DFT results

C on S's site in Ge4SeS3 (space group P-1) (an ordered alloy, on the 2i site with 3 Ge neighbours at a mean 2.43 Å) was studied in DD-RSH-CAM, where its distance from the C atom to its nearest neighbour, S (charge +4) equals 1.76 Å, its displacement of the C atom from the lattice site (charge +4) equals 3.20 Å, its distance from the C atom to its nearest neighbour, Ge (charge 0) equals 1.83 Å, its displacement of the C atom from the lattice site (charge 0) equals 0.52 Å, its distance from the C atom to its nearest neighbour, Ge (charge -1) equals 1.99 Å and its displacement of the C atom from the lattice site (charge -1) equals 0.30 Å.